DFT results

HSE06 run on monoclinic HfO₂ (P2₁/c, monoclinic), Ta–Y complex (TaHf–YHf), charge -1, spin 1/2, about C1 symmetry, nucleus: Hf with 7 O at 2.04 to 2.24 Å, 3.41 Å from the atom with the most spin finished: net spin on the atom (in its Voronoi cell) = 0.008 electrons, net s spin on the atom (in its PAW sphere) = 0.001 electrons, net d spin on the atom (in its PAW sphere) = 0.007 electrons
HSE06 run on 4H-SiC, As–Ti complex (AsSi–TiSi), 4H polytype, charge 0, spin 1/2, on the hexagonal site of Si and the quasi-cubic site of Si, about Cs symmetry, nucleus: Si with 4 C at 1.84 to 1.91 Å, 3.0 Å from the atom with the most spin finished: net spin on the atom (in its Voronoi cell) = 0.010 electrons, net s spin on the atom (in its PAW sphere) = 0.005 electrons, net p spin on the atom (in its PAW sphere) = 0.003 electrons, net d spin on the atom (in its PAW sphere) = 0.002 electrons
HSE06 run on diamond cubic Si (Fd-3m, cubic), Se–Zn complex (SeSi–ZnSi), charge +1, spin 1/2, about Cs symmetry, nucleus: Si with 1 Zn at 2.33 Å and 3 Si at 2.33 to 2.34 Å, 4.0 Å from the atom with the most spin (remark: probably depends on the cell's size) finished: net spin on the atom (in its Voronoi cell) = 0.005 electrons, net s spin on the atom (in its PAW sphere) = -0.001 electrons, net p spin on the atom (in its PAW sphere) = 0.001 electrons, net d spin on the atom (in its PAW sphere) = 0.002 electrons